First-principles data

- am-Al₂O₃ with a surface OH concentration of 7.2 per nm², surface O atom (bonded to H and Al; accepting an H bond from O; 0.5 Å below the surface's top heavy atom): r²SCAN+rVV10 (remark: one small patch, and a learned potential made the glass; the surface is metastable, as it has a lower form) bond distance R(O–H) 0.96 angstrom, bond distance R(O–Al) 1.74 angstrom, H···A hydrogen-bond length (accepted from O) 1.89 angstrom
- am-SiO₂ with a surface OH concentration of 4.1 per nm², O atom (in a molecule with no bond to the surface; bonded to H and C; accepting an H bond from O, donating an H bond to O) of intact adsorbed BuOH, coverage 0.69 per nm²: r²SCAN+rVV10 (remark: one small patch, and a learned potential made the glass; the surface is metastable, as it has a lower form) bond distance R(O–H) 0.97 angstrom, bond distance R(O–C) 1.44 angstrom, H···A hydrogen-bond length (accepted from O) 1.59 angstrom, H-bond distance between its own H and the accepting O atom 1.86 angstrom, height along the surface normal, measured from the adsorbate-free slab's topmost heavy atom -0.6 angstrom
- hydroxylated monoclinic HfO₂ (-111) facet with 2.3 terminal OH and 2.3 μ-OH groups per nm², surface O atom (bonded to H and Hf, and to Al of the adsorbate; 0.1 Å above the adsorbate-free surface's top heavy atom) beside the adsorbed product of the step O-H* + AlEt3 → O-AlEt2* + C2H6, coverage 0.76 per nm²: r²SCAN+rVV10 (remark: the product may have lower forms) bond distance R(O–H) 0.97 angstrom, bond distance R(O–Hf) 2.16 angstrom, interatomic distance of the O-Al bond (substrate to adsorbate) 1.84 angstrom